First-principles data

Sc on Al's site next to a vacancy of Al in wurtzite AlN (P63mc) (charge -3, atom: N with 3 Al at 1.78 to 1.80 Å, 2.1 Å from the defect) was studied in DFT (r2SCAN), where its ground-state Bader charge of N equals -2.33 e and its defect-induced change in the Bader charge on nitrogen equals 0.07 e.